formula & space group & theory & remark & SnTe–GeTe mixing energy (Fm-3m endmembers as reference) [meV/atom] \\
\hline
SnGe3Te4 & No. 221 & LDA & doubtful: the cell and its end members may not have kept one structure & 23.63 \\